1. Al3Mo2Cu (P4/mmm), +2% biaxial strain in the (001) plane: TASK density of states within about 0.2 eV of the Fermi energy 0.474 states/eV per atom
2. Mn6GaGe (P4/mmm): r2SCAN (remark: not the ground state; doubtful: it relaxed to a cell whose proportions differ from the given one's by over 8%) density of states within about 0.2 eV of the Fermi energy 0.698 states/eV per atom, degree of spin polarisation around E_F -64.01 %, maximum local spin moment 3.420 μB, orbital moment of the most magnetic element 0.000 μB
3. gold tin antimonide AuSnSb (No. 216): r2SCAN (remark: doubtful) density of states within about 0.2 eV of the Fermi energy 0.299 states/eV per atom
4. Ti6Si2BC (No. 12), biaxially strained by +2% in the (001) plane, cell otherwise fixed: TM density of states within about 0.2 eV of the Fermi energy 0.681 states/eV per atom
5. lanthanum zinc silicide LaZnSi2 (No. 11), uniaxially strained by +1.5% along [100], zero transverse strain: AM05 density of states within about 0.2 eV of the Fermi energy 0.368 states/eV per atom
6. niobium germanide Nb7Ge (No. 139), +3% [110] uniaxial strain: AM05 density of states within about 0.2 eV of the Fermi energy 1.145 states/eV per atom
7. δ′-Ti2N (No. 141), +2.25% biaxial strain parallel to (110): v2-sregTM density of states within about 0.2 eV of the Fermi energy 0.429 states/eV per atom
8. Rh-Co-Pt-Al compound RhCo2Pt2Al5 (No. 123): r2SCAN density of states within about 0.2 eV of the Fermi energy 0.370 states/eV per atom, degree of spin polarisation around E_F 9.18 %, maximum local spin moment 0.845 μB
9. La2Pt2CuAuZn4 (No. 115), +2.25% [110] uniaxial strain: PBEsol density of states within about 0.2 eV of the Fermi energy 0.551 states/eV per atom, strain energy E_s 0.827 meV/atom, stress along the uniaxial loading direction (positive for tension) 0.477 GPa
10. rock-salt YC: r2SCAN density of states within about 0.2 eV of the Fermi energy 0.794 states/eV per atom, mean Fermi velocity ⟨v_F⟩ 5.591 10⁵ m/s, E − E(Cmcm) -52.52 meV/atom
11. Au-Sn compound Au4Sn (No. 87): r2SCAN+SOC density of states within about 0.2 eV of the Fermi energy 0.279 states/eV per atom
12. In4GeS3 (No. 139), at 2 gigapascals: PBEsol density of states within about 0.2 eV of the Fermi energy 0.255 states/eV per atom